Computed values

Compound  Symmetry  Case  Functional  Remark  Result
B2 PbSe  -  under 4 GPa  DFT (PBEsol)  doubtful  DOS within ~0.2 eV of EF 0.484 states/eV per atom
Co4AgIr  P4/mmm, #123  -  SCAN  doubtful: it includes the strain energy of another functional's geometry  enthalpy of formation 0.14 eV atom⁻¹
PrAg7O12  Im-3  +1.5% uniaxial strain along [110]  SevenNet-l3i5 (machine-learned potential)  -  cell volume per atom 12.9 Å³/atom
LaHg2Cd  Fm-3m, #225  -  PET-MAD-S 1.6 (machine-learned potential)  -  enthalpy of formation -0.49 eV atom⁻¹
Ir2Cu3Al3  P3m1, #156  -  PET-OMAD-S (machine-learned potential)  -  B0 149 GPa
SrCaPdNiAs4  P1, #1  -  r2SCAN meta-GGA  -  lattice parameter a 6.295 Å; unit-cell parameter b 6.297 Å; c 8.554 Å; mass density 6.006 g/cc; average nearest-neighbor distance 2.611 Å; d_min(Ca–first shell) 3.123 Å
Fe2MnNi  Fm-3m, #225  -  DFT (PBEsol)  -  cell volume per atom 10.9 Å³/atom
RbKNaBi  P63mc, #186  -  HSEsol  -  calculated energy band gap 0.33 eV
MgZrIrAl  F-43m, #216  -  DFT (PBEsol)  -  elastic stiffness coefficient c44 101.7 GPa; Voigt-Reuss-Hill Poisson ratio ν_VRH 0.312; polycrystalline longitudinal sound velocity 5.280 km/s; aggregate shear-wave velocity VS 2.761 km/s; θD^el 362.3 K
LiCdBN2  I-4m2, #119  -  DFT (PBEsol)  -  lowest q = 0 optical phonon frequency ν_opt (minus sign if imaginary) 155.2 cm^-1; average electronic part of the relative permittivity 3.844; directionally averaged long-wavelength refractive index 1.961; birefringence n∥ − n⊥ relative to the optic axis 0.214
Y2FeCoGe4  C2, #5  ordered, space group C2  r2SCAN meta-GGA  doubtful: the cells may differ in a second way, such as a distortion that only some of them made, so their differences needn't come from the stated change  energy relative to the Amm2 ordering -2.325 meV atom⁻¹
Nb4Mn4Ni4Zn3Ga  P-43m, #215  -  r2SCAN meta-GGA  -  B0 202 GPa
TiRuPt2Si5  P3m1  -1.5% uniaxial strain along [0001]  r2SCAN meta-GGA  -  mean ε_trans 0.559 %
Ag2AuSn  P3m1  -  r2SCAN meta-GGA  -  calculated energy band gap 0.00 eV
MgPb2ZnSe4  I-4, #82  -  HSE06 hybrid DFT  -  me* 0.45 m₀
AgAlTiS4  C2, #5  -  DFT (PBEsol)  -  me* 0.77 m₀
Sn4TiSe8Te2  P3m1, #156  -  vdW-DF-C09  -  DOS within ~0.4 eV of EF 0.315 states/eV per atom
LuMg2La  Fm-3m, #225  -  DFT (PBEsol)  -  enthalpy of formation -0.06 eV atom⁻¹
C3Si  Pmma, #51  (001) in-plane biaxial strain of +4.5%  r²SCANh  -  calculated lowest direct band-gap energy E_dir 1.572 eV; elastic strain energy 59.54 meV atom⁻¹; average in-plane stress (tensile positive) 24.90 GPa
Ba2MgSeO6  Fm-3m  +1.2% biaxial strain in the (001) plane  r2SCAN meta-GGA  -  mass density 6.157 g/cc; average nearest-neighbor distance 2.061 Å; d_min(Mg–first shell) 2.104 Å; longest Mg bond length in the first coordination shell 2.189 Å; strain perpendicular to the (001) plane -1.128 %
CoPdAu2In  P3m1, #156  -1% uniaxial deformation along [0001]  HSE06 hybrid DFT  -  calculated energy band gap 0.00 eV
InSbCl6  C2/m, #12  -  r²SCAN+D3(BJ)  doubtful  me* 0.49 m₀
AgCuBr6  P312, #149  -  PET-MAD-S 1.6 (machine-learned potential)  -  lowest q = 0 optical phonon frequency ν_opt (minus sign if imaginary) 37.75 cm^-1
ScGa2AlN4  Pmm2, #25  -  PET-OMat-S (machine-learned potential)  -  enthalpy of formation -0.98 eV atom⁻¹